DFT results

crystal & symmetry & case & method & remark & result \\
\hline
Au & Fm$\bar{3}$m & freestanding [100]-oriented nanowire, 0.57 nm in diameter,, 6 atoms/cell & r2SCAN & - & broken-bond fraction of the ideal bulk-truncated structure (bulk bonds ≤ 3.5 Å) 50 %; ratio of undercoordinated to total atoms N$_{uc}$/N$_{tot}$ for the ideal bulk truncation 100 % \\
methylated a-SiO$_{2}$ (SiOCH model) with 2.8 Si-CH$_{3}$ and 1.4 OH per nm² & - & reaction C-H* + RuO4 → C-(RuO4·H)* at a full inhibitor layer of pivalic acid (bound by tBuCOOH + OH* → C5H9O2* + H2O; 0.7 per nm²), simulation cell cross-section 1.45 nm² & ωB97M-V//r²SCAN+rVV10 & not checked against measurements; one patch of a glass that a learned potential made; the slab may have a lower form & transition-state energy relative to the separated reactants 0.92 eV; activation barrier from the adsorbed state 1.52 eV; shift of the transition-state energy by the inhibitor, inhibited less uninhibited surface, each at its best site 0.13 eV; reaction energy from the separated reactants to the adsorbed products -2.05 eV \\
single Co adatom on a pseudomorphic two-layer Cu film on Co(0001) & - & - & r²SCAN+rVV10 & this method missed its lab check on metal adatoms; the added element's arrangement is assumed & E$_{ads}$ (vs. isolated atom, negative = bound) -3.088 eV \\
β-Si$_{3}$N$_{4}$(0001) with 6.0 OH/nm² and 6.0 NH/nm² & - & tetrakis(dimethylamido)hafnium adsorbed on a full inhibitor layer of (dimethylamino)trimethylsilane (bound by SiMe3(NMe2) + H* → SiC3H9* + C2H7N; 2.0 per nm²), 10 Pa gas pressure, 1.50 nm² cell & transition-state theory on HSE06-D3(BJ)//r²SCAN+rVV10 & not checked against measurements; the slab has a lower form; with estimated vibrations & base-10 logarithm of the equilibrium fractional coverage of the intact adsorbate at 250 °C, without reactions -10.4 \\
gaseous OsMe & - & name: methylosmium & binary-encounter-Bethe (BEB) theory on Hartree-Fock orbitals with an ωB97M-V threshold & not checked against measurements; Hartree-Fock's electronic state may differ from DFT's & total electron-impact ionization cross section at 50 eV 9.23 Å²; total electron-impact ionization cross section at 70 eV 9.42 Å²; total electron-impact ionization cross section at 100 eV 8.99 Å²; total electron-impact ionization cross section at 200 eV 7.02 Å²; total electron-impact ionization cross section at 500 eV 4.10 Å²; total electron-impact ionization cross section at 1000 eV 2.48 Å² \\
HfO$_{2}$($\bar{1}$11) (monoclinic, chlorinated surface, 9.2 Cl/nm²) & - & ligand transfer Cl* + CH3COOH → CH3COO* + HCl, which hands CH3COO to a top Hf atom (originally bonded to 4 O and 3 Cl), 1.31 nm^2 surface supercell & HSE06-D3(BJ)//r²SCAN+rVV10 & r2SCAN+rVV10 missed its lab check on barriers; includes the strain of a crowded layer & activation energy from the adsorbed state 1.34 eV; transition-state energy relative to the separated reactants 0.70 eV; overall energy barrier, desorption included (largest energy rise from any state to any later state) 1.34 eV \\
amorphous MoO3 with 4.1 OH per nm² (a model of molybdenum's native oxide) & - & reaction HfCl4 → HfCl3* + Cl*, 1.46 nm² cell & optB88-vdW//r²SCAN+rVV10 & r2SCAN+rVV10 missed its lab check on barriers; from a constrained structure, not a true saddle; one patch of a glass that a learned potential made & activation barrier from the adsorbed state 0.42 eV; transition-state energy relative to the separated reactants -0.68 eV \\
dissociation of adsorbed CH$_{3}$CHC into CH$_{2}$CHC* and H* on Al-terminated Al$_{3}$Ta(110) & - & - & r²SCAN+rVV10//rev-vdW-DF2 & the same calculation in rev-vdW-DF2 missed its lab check & barrier height from the adsorbed reactant to the transition state 1.55 eV \\
Al-doped rutile TiO$_{2}$ with 2 Al replacing Ti and 1 O vacancy per 8 formula units & - & lowest-energy config. found, (001) film, ε$_{biaxial}$ = -2%, SG Cm & r²SCAN+rVV10 & not checked against measurements & strain energy E$_{strain}$ relative to the zero-stress cell 25.1 meV per formula unit; average biaxial stress (+ tensile, − compressive) -6.9 GPa \\
dissociative electron ionisation of an isolated AsH$_{2}$Cl molecule giving neutral AsH$_{2}$, Cl⁺ and 2 outgoing electrons & - & - & ωB97M-V//ωB97X-D3(BJ) & not checked against measurements & minimum energy thermochemically required for the reaction at 0 K 16.12 eV \\
amorphous In-Ga-Zn oxide (In:Ga:Zn = 5:1:3) & - & In atom (bonded to 5 O; 2.36 Å from the defect) at an O vacancy (charge +2; the missing O was bonded to 2 In and 2 Zn; nearest metals In at 2.4 Å, Zn at 2.5 Å, Zn at 2.5 Å, In at 2.7 Å and Zn at 3.0 Å) & r2SCAN & not checked against measurements; a learned potential made the glass; without the cell's charged background, about 0.2 eV higher per unit of positive charge; with the core hole its sign may differ & initial-state contribution to the In 1s binding energy shift from the average over In atoms in the defect-free film 0.54 eV; In 1s binding energy shift in the initial-state approximation, relative to the same atom without the defect 0.44 eV \\
electron-impact cracking of PdOBr gas to PdBr⁺ + O + 2e⁻ & - & - & r²SCAN-D4//ωB97X-D3(BJ) & not checked against measurements & minimum energy thermochemically required for the reaction at 0 K 12.34 eV \\
gas-phase reaction HfCl$_{4}$(PH$_{3}$)⁻ → HfCl$_{3}$(PH$_{3}$)⁻ + Cl & - & - & ωB97M-V//ωB97X-D3(BJ) & not checked against measurements; a ground state's spin is unsure & reaction energy for dissociation at 0 K 5.13 eV \\
ScRh$_{3}$ & Pm$\bar{3}$m & - & RPBE + Boltzmann transport & the same calculation in r2SCAN missed its lab check & electron-phonon resistivity ρ$_{e}$-ph at T = 295 K 16.2 μΩ-cm; electron-phonon resistivity ρ$_{e}$-ph at T = 373 K 20.6 μΩ-cm; electron-phonon resistivity ρ$_{e}$-ph at T = 673 K 37.1 μΩ-cm \\
aqueous cleavage of the Si-C bond of Si(OH)3-CH2SiH3 (a cluster model of SiC or SiCO) by water (helped by ethylenediamine) & - & 3 additional explicit water molecules, 1 M etchant, associative mechanism & ωB97M-V/C-PCM//B3LYP-D4 & this method missed its lab check & complexation free energy at 25 °C (reactant complex minus separated reactants) 6.3 kJ mol⁻¹; first transition-state free energy with respect to infinitely separated reactants (silicon–oxygen bond formation and hydrogen transfer, 25 °C) 60.0 kJ mol⁻¹; relative Gibbs energy of the intermediate adduct (25 °C, separated reactants taken as zero) 51.1 kJ mol⁻¹; free energy of the second transition state (Si–C bond breaking and hydrogen transfer) relative to the isolated reactants at 25 °C 114.8 kJ mol⁻¹; product-complex free energy at 25 °C, referenced to the free reactants -69.5 kJ mol⁻¹ \\
single Si vacancy at the Si-terminated (110) surface of C49 TiSi$_{2}$ & - & surface atoms displaced to the lowest-energy structure found in the as-cut cell & PBEsol & not checked against measurements; its lowest form is 2 × Si vacancy plus Si adatom; uses lower magnetic states in which it wasn't relaxed; another, rearranged cut of this plane is lower; this form of the face wouldn't be stable in equilibrium & effective formation energy at 300 °C relative to the stoichiometric bulk crystal -0.24 eV \\
Ru & P6$_{3}$/mmc & molybdenum diffusion via vacancies, occupying the Ru lattice site, associated with a missing Ru atom & optB86b-vdW on r²SCAN geometries & not checked against measurements & migration barrier in all three dimensions 2.27 eV; highest saddle-point energy for solute jumps, relative to the most stable solute–vacancy pair 1.56 eV; solute–vacancy binding enthalpy at 0 K (positive when the pair is bound) 0.02 eV \\
ZnO & P63mc & In on Zn's site at the inversion domain boundary of the type IDB* on (10-10), charge +1 & PBEsol on r²SCAN geometries & not checked against measurements & E$_{seg}$ at the site nearest the fault plane, negative for binding 0.011 eV; ΔE$_{seg}$ (most favorable site near the fault, negative = segregation favored) -0.028 eV \\
surface decomposition of CH$_{3}$O* to HCHO* + H* on the Si termination of tetragonal-phase MoSi$_{2}$(112) & - & - & harmonic transition-state theory on optB88-vdW//rev-vdW-DF2 & the same calculation in rev-vdW-DF2 missed its lab check on barriers & log10 of the forward rate constant in s⁻¹ at 200 °C -4.7; log10 of the forward rate constant in s⁻¹ at 300 °C -1.7; log10 of the forward rate constant in s⁻¹ at 400 °C 0.4; log10 of the backward rate constant in site⁻¹ s⁻¹ at 300 °C and unit coverages 1.5 \\
wurtzite GaN & - & vacancy-mediated arsenic diffusion on the nitrogen sublattice, path: the lowest for long-range travel, charge +1 & PBEsol & not checked against measurements & migration energy ΔE$_{m}$ 4.05 eV \\
gas-phase reaction W(CO)4 → W(CO)3 + CO & - & - & a collision-limit estimate on CCSD(T)//PBE0-D3(BJ) & not checked against measurements & maximum possible log10 k∞ at 200 °C, k∞ in s⁻¹ -1.3; maximum possible log10 k∞ at 300 °C, k∞ in s⁻¹ 2.0; maximum possible log10 k∞ at 400 °C, k∞ in s⁻¹ 4.3 \\
otherwise H-covered Si(110) & - & band of the symmetric Si-Cl stretch of Cl bonded to Si (one mode per cell) at the reacting site after the step SiH2Cl2(g) → SiHCl2* + H* (at two bonded surface atoms (bare Ge and bare Ge)), 1.3 nm² cell & PBEsol & not checked against measurements; the product may have lower forms; rough, from few k-points & total in-plane IR intensity per cell (both components added) 1.4 km/mol \\
(0001)-oriented wurtzite Al$_{0.67}$Sc$_{0.33}$N between shorted (111)-oriented platinum electrodes & - & 8 cation planes thick, ordered alloy with zigzag chains of the rarer cation, fcc Pt strained to fit the film, abrupt single-domain model, with Si in place of all the outermost cations at its top interface, polarized toward the top interface, planes counted from the interface that the polarization points away from & r²SCAN+rVV10 & not checked against measurements; an electrode reconstructed & mean net Bader charge on the cations of cation layer 7 2.24 e; mean net Bader charge on the cations of cation layer 8 2.55 e \\
4H-SiC & - & $\mathrm{W_{i}}$, polytype 4H, charge state 0, directional avg. & r²SCAN + T-matrix and Boltzmann transport & this method missed its lab check & defect concentration n$_{d}$ that lowers κ$_{L}$ by 10% at room temperature 8e+17 per cm³; defect concentration n$_{d}$ that lowers κ$_{L}$ by 50% at room temperature 1.7e+19 per cm³ \\
(Be, Hf)-codoped w-GaN with Be on 25% and Hf on 25% of cation sites & - & relaxed lattice parameters and positions (zero stress), one Ga$_{24}$Be$_{12}$Hf$_{12}$N$_{48}$ SQS, no configurational averaging & r2SCAN & not checked against measurements & static relative permittivity ε$_{r}$ normal to c at constant strain 12.16; ε$_{zz}$ (static, z ∥ c) at constant strain 18.56 \\
gas-phase DEA pathway of Co(CO)(NO) with Co(CO)⁻ as the ionic fragment and NO as the neutral fragment & - & - & CCSD(T)//ωB97X-D3(BJ) & not checked against measurements; some of this molecule's thresholds have a large triples correction & minimum energy thermochemically required for the reaction at 0 K 1.10 eV \\
IrAl & Pm-3m & free-standing 0.42 nm thick (110) film, 2 atomic layers, 300 K, current along [1-10] & PBEsol on rescaled r²SCAN geometries & not checked against measurements & ballistic conductance per unit width at E − E$_{F}$ = -0.2 eV 7.15 G₀/nm; ballistic conductance per unit width at E − E$_{F}$ = -0.1 eV 7.74 G₀/nm; ballistic conductance per unit width at E − E$_{F}$ = +0.1 eV 7.47 G₀/nm; ballistic conductance per unit width at E − E$_{F}$ = +0.2 eV 7.01 G₀/nm \\
amorphous 4:1:1 indium-gallium-zinc oxide & - & O atom (neighbours Zn at 2.05 Å (which has 6 O), In at 2.11 Å (5 O), In at 2.15 Å (5 O), In at 2.25 Å (6 O)), no defects, quench #1 & r²SCAN ΔSCF & not checked against measurements; a learned potential made the glass & ΔBE(O 1s) relative to the O mean in the defect-free film -0.31 eV \\
the reaction CH2NC* → CH2* + CN* on W(110) & - & - & harmonic transition-state theory on optB88-vdW//rev-vdW-DF2 & the same calculation in rev-vdW-DF2 missed its lab check on barriers & log10 of the forward rate constant in s⁻¹ at 200 °C 8.0; log10 of the forward rate constant in s⁻¹ at 300 °C 8.9; log10 of the forward rate constant in s⁻¹ at 400 °C 9.6; log10 of the backward rate constant in site⁻¹ s⁻¹ at 300 °C and unit coverages -4.3 \\
the reaction CH3C(CH2)N* → CH3CCH2* + N* on Al-terminated θ-CuAl2(001) & - & - & optB88-vdW//rev-vdW-DF2 & the same calculation in rev-vdW-DF2 missed its lab check & barrier height from the adsorbed reactant to the transition state 0.97 eV \\
SiF2 adsorbed on hydroxylated monoclinic ZrO2(-111), with 4.5 bridging OH per nm² & - & coverage 0.75 per nm², intact & RPBE-D3//r²SCAN+rVV10 & not checked against measurements; a bond of the surface opens & adsorption energy E$_{ads}$ (negative = exothermic) -1.53 eV \\
RhCl(ads) → Rh(ads) + Cl(ads) on mixed Al/Rh-terminated RhAl(110) & - & - & rev-vdW-DF2 & - & Rh-Cl bond length in the transition state (breaking bond) 2.81 Å; TS imaginary mode frequency with a frozen slab (absolute value) 75 cm^-1; net Bader charge on the adsorbate in the activated complex -1.46 e; ΔE$_{ZPE}$‡ for the forward reaction -0.01 eV \\